Compound	Space group	Case	Method	Remark	Result
intermetallic V₄W₅	C2/m	-	PBEsol	-	density of states within about 0.2 eV of the Fermi level 0.689 states/eV per atom
MgSb₄Te₇	P3̄m1	-	HLE16	-	electron effective mass 0.17 m_e
intermetallic MgZr₄Co₅	P4/mmm	with the lattice vectors of MgTi₄Co₅	PBEsol+DMFT	-	largest lasting moment of a d shell in the paramagnet 0.283 μB; largest instantaneous moment of a d shell 1.431 μB; mass enhancement of the quasiparticles 1.338
Be₂ZnCd₅S₈ (beryllium zinc cadmium sulfide)	C2	-	MACE-MPA-0 (machine-learned potential)	without LO-TO splitting	highest zone-center phonon 474 cm-1